Computed values

Formula  Symmetry  System  Functional  Result
tetragonal Ga2IrRu  P4/mmm, No. 123  on the lattice of RuNiGa2  DFT (LDA)  density of states at the Fermi level 0.430 states/eV per atom; mean Fermi velocity 5.180 10⁵ m/s
Na2AgInP2  P-4m2  -  DFT-PBE  volume 21.8 Å³ per atom